{"formula": "ScN", "sg": "Fm-3m, cubic", "case": "on the lattice of LuN", "xc": "PBEsol", "mean nearest-neighbour (NN) spacing [Å]": 2.355, "mean distance d_avg of the 6 nearest atoms from the Sc site [Å]": 2.355}